We ran MS-B86bl on a sheet of trigonal ordered In$_{0.5}$Ga$_{0.5}$Te (P-3m1) (2 layers thick) and found that its electron affinity is 3.9 eV.
When the (001) surface plane of monoclinic ordered PbSe$_{0.75}$Te$_{0.25}$ (P2$_{1}$/m) (thickness t = 10.1 Å) is calculated with SCAN, the electron affinity is 3.9 eV.
When a sheet of monoclinic Hf$_{2}$TiS$_{5}$Se (Cm) (1-layer-thick film) is calculated with rVV10, the electron affinity is 5.6 eV.
When the (100) surface plane of tetragonal ordered Mg$_{0.5}$Cd$_{0.25}$Zn$_{0.25}$Se (I-42m) (thickness t = 11.8 Å) is calculated with DFT (PBEsol), the electron affinity is 5.3 eV.
When the (010) surface plane of monoclinic Ga$_{2}$V$_{2}$O$_{7}$ (C2/m) (thickness t = 4.3 Å) is calculated with HSE06 hybrid DFT, the electron affinity is 3.9 eV.
We ran HISS on the (100) surface plane of tetragonal Cs$_{2}$NiCl$_{5}$ (I4mm) (thickness t = 10.8 Å) and found that its electron affinity is 5.9 eV.
When the (100) surface plane of monoclinic CsZnInP$_{2}$ (C2/m) (thickness t = 13.3 Å) is calculated with HISS+SOC, the electron affinity is 2.5 eV.
When the (001) surface plane of monoclinic Ca$_{2}$SiO$_{4}$ (dicalcium silicate) (C2/c) (thickness t = 5.9 Å) is calculated with MVS, the electron affinity is 1.8 eV.
We ran HISS on the (11-20) surface of LaOH (R-3m) (8.0 Å film) and found that its electron affinity is 1.0 eV.
We ran r2SCAN meta-GGA on the (110) surface plane of monoclinic K$_{5}$AuCl$_{4}$ (C2/m) (thickness t = 12.6 Å) and found that its electron affinity is 1.4 eV.
When Se$_{In}$ (q = 0) in a sheet of InSbSSe$_{2}$ (supercell of 35 atoms) is calculated with HSE06 hybrid DFT (remark: doubtful), the electron affinity is 4.5 eV.
When a sheet of monoclinic CaTlI$_{3}$ (P2$_{1}$/m) (1-layer-thick film) is calculated with rVV10, the electron affinity is 2.9 eV.
When the (001) surface plane of monoclinic BaTeO$_{4}$ (barium tellurate) (P2$_{1}$/c) (thickness t = 6.8 Å) is calculated with r2SCAN meta-GGA, the electron affinity is 2.4 eV.
When the (100) surface plane of tetragonal ordered MgSe$_{0.8}$Te$_{0.2}$ (I-4m2) (thickness t = 4.3 Å) is calculated with r2SCAN meta-GGA, the electron affinity is 3.0 eV.
When a sheet of SiTe$_{2}$ (silicon ditelluride) is calculated with PBEsol+D3(BJ), the electron affinity is 3.7 eV.
When a sheet of FeGeOSe (Pca21) (1 layer) is calculated with r2SCAN meta-GGA (remark: not the ground state), the electron affinity is 4.1 eV.